Ni3Sc2Zn [#194], (10-10) surface, film 12.9 angstroms in thickness by HSE06 hybrid DFT → work function 3.3 eV
BiMg5 [#155], (10-10) surface, film 9.6 angstroms in thickness by r2SCAN meta-GGA → work function 3.5 eV
Ca2Zn3 [#71], (100) surface, film 6.6 angstroms in thickness by BLYP → work function 1.9 eV
Ge5Te6 [#12], (110) surface, film 17.5 angstroms in thickness by DFT-LDA (remark: doubtful: the cells may differ in a second way, such as a distortion that only some of them made, so their differences needn't come from the stated change) → work function 5.1 eV
Ca3Zn [Pnma], (010) surface, 9.9 Å film by r2SCAN+rVV10 → work function 2.7 eV
Ir2PdSn4 [#166], (10-11) surface, film 3.6 angstroms in thickness by DFT (PBEsol) → work function 4.3 eV
Nb11Ta, (001)-oriented slab, ca. 15 Å thick, outermost niobium exchanged for chromium by r2SCAN meta-GGA (remark: doubtful) → work function 3.8 eV
AlBaPdSi2 [#119], (100) surface, film 6.4 angstroms in thickness by HSE06 hybrid DFT → work function 3.7 eV
PSe2Ti2 [#166], nanosheet, 1 ML by rVV10 → work function 5.4 eV
Mo4NbTa2Ti [#166], (11-20) surface, film 11.3 angstroms in thickness by HSE12 → work function 4.7 eV
Mn2CrCGe [I4/mcm], (100) surface, 10.4 Å film by DFT (PBEsol) → work function 3.8 eV
SbTi3 [#140], (100) surface, film 10.4 angstroms in thickness by HSE06 hybrid DFT → work function 3.9 eV
NbPt2, (110)-oriented slab, ca. 10 Å thick, outermost niobium exchanged for hafnium by DFT (PBEsol) → work function 4.6 eV
La5YAg4 [P4/mmm], (110) surface, 10.6 Å film by optB88-vdW → work function 3.0 eV
Ge2In4Sr3 [#12], (110) surface, film 17.2 angstroms in thickness by SG4 → work function 3.3 eV
Mo2Nb3W [#74], (001) surface, film 6.8 angstroms in thickness by DFT (PBEsol) → work function 4.7 eV
CuRh3 [#166], (11-20) surface, film 4.0 angstroms in thickness by r2SCAN meta-GGA → work function 4.2 eV
MoRu2, (0001)-oriented slab, ca. 13 Å thick, outermost ruthenium exchanged for nickel by DFT (PBEsol) → work function 4.4 eV
AlAu2Ca2, (100)-oriented slab, about 15 Å thick, orientation given in the ordered crystal's axes, with mercury in place of the outermost gold by N12 → work function 2.5 eV
Ba3Rh [Cmcm], (110) surface, 12.2 Å film by AM05 → work function 0.8 eV
Ir2MgSc3, (110)-oriented slab, about 9 Å thick, orientation given in the ordered crystal's axes, with rhodium in place of the outermost iridium by HISS → work function 3.8 eV
Ti3Te4 [C2/m], (110) surface, 10.7 Å film by DFT (PBEsol) → work function 4.4 eV
AuCa4N2Sn [#38], (010) surface, film 5.2 angstroms in thickness by r2SCAN+SOC → work function 3.0 eV
S4SbV [#10], nanosheet, 3-layer by r2SCAN+rVV10 → work function 5.8 eV